Computed values

HgCd2C3N6 in C2/m, no. 12 by PBEsol → mean clamped-ion dielectric constant 5.289, mean long-wavelength refractive index 2.300
InK3Br4 in I4/mmm, no. 139 by PBEsol → mean clamped-ion dielectric constant 3.579, mean long-wavelength refractive index 1.892
Ag3Sc2YS6 in P31m, no. 157 by PBEsol → mean clamped-ion dielectric constant 8.503, mean long-wavelength refractive index 2.916
Ca4Po3Te in Pm-3m, no. 221 by GAM → mean clamped-ion dielectric constant 7.464, mean long-wavelength refractive index 2.732, birefringence Δn (n_e − n_o) 0.000
Cu2BeCl4 in I-42m, no. 121 by PBEsol → mean clamped-ion dielectric constant 3.850, mean long-wavelength refractive index 1.962, birefringence Δn (n_e − n_o) -0.020
Na6TeSeH2 in Fm-3m, no. 225 by PBEsol → mean clamped-ion dielectric constant 4.568, mean long-wavelength refractive index 2.137, birefringence Δn (n_e − n_o) 0.000
Ag2KCs3SbAs in Pm, no. 6 by EV93 → mean clamped-ion dielectric constant 6.262, mean long-wavelength refractive index 2.502
W2MoS4Te2 in Cm by SG4 → mean clamped-ion dielectric constant 12.92, mean long-wavelength refractive index 3.595
NaLiPb2S3 in Cm by PBEsol (remark: doubtful) → mean clamped-ion dielectric constant 7.410, mean long-wavelength refractive index 2.722
Lu2YFr3S6 in C2/m, no. 12 by PBEsol → mean clamped-ion dielectric constant 5.573, mean long-wavelength refractive index 2.361
cubic spinel Zn2GeO4 by GAM → mean clamped-ion dielectric constant 4.144, mean long-wavelength refractive index 2.036, birefringence Δn (n_e − n_o) 0.000; vs experiment: Zn2GeO4 (hexagonal, R-3): refractive index 1.769 (at 589 nm, in the basal plane)
Zn4Si3GeO12 in R3, no. 146 by PBEsol → mean clamped-ion dielectric constant 4.226, mean long-wavelength refractive index 2.056, birefringence Δn (n_e − n_o) -0.026
HgCaI2 in R-3m, no. 166 by N12 → mean clamped-ion dielectric constant 3.231, mean long-wavelength refractive index 1.798, birefringence Δn (n_e − n_o) -0.101
SrPb2Te3 in P-3m1 by PBEsol (remark: doubtful) → mean clamped-ion dielectric constant 13.89, mean long-wavelength refractive index 3.727
ZrMgNa2Se4 in P2/m, no. 10 by PBEsol (remark: doubtful) → mean clamped-ion dielectric constant 8.540, mean long-wavelength refractive index 2.922
SnGa2CaO6 in R-3, no. 148 by r2SCAN → mean clamped-ion dielectric constant 3.333, mean long-wavelength refractive index 1.826, birefringence Δn (n_e − n_o) -0.186
NaB6C in Amm2 by PBEsol → mean clamped-ion dielectric constant 7.114, mean long-wavelength refractive index 2.667
Zn3Sb2O6 in P21/c, no. 14 by PBEsol → mean clamped-ion dielectric constant 4.200, mean long-wavelength refractive index 2.049
SrGeF6 in Fm-3m, no. 225 by N12 → mean clamped-ion dielectric constant 1.773, mean long-wavelength refractive index 1.331, birefringence Δn (n_e − n_o) 0.000
ordered Sc0.375Ga0.625N in I-4m2, no. 119 by PBEsol → mean clamped-ion dielectric constant 6.520, E_onset (α = 10 μm⁻¹) 3.503 eV, 589 nm reflectivity 22.47 %, real part of the complex refractive index at 589 nm 2.802, extinction coefficient k at 589 nm 0.000, real part of the complex refractive index at 193 nm 1.962
NbYO4 in P2/c, no. 13 by EV93 → mean clamped-ion dielectric constant 4.784, mean long-wavelength refractive index 2.187
Bi2RbCsO5 in P1, no. 1 by PBEsol → mean clamped-ion dielectric constant 4.774, mean long-wavelength refractive index 2.185
Al2Ag2Se3Te in C2, no. 5 by PBEsol (remark: doubtful) → mean clamped-ion dielectric constant 7.895, mean long-wavelength refractive index 2.810
ScCa2SbO6 in Fm-3m, no. 225 by PBEsol → mean clamped-ion dielectric constant 4.208, mean long-wavelength refractive index 2.051, birefringence Δn (n_e − n_o) 0.000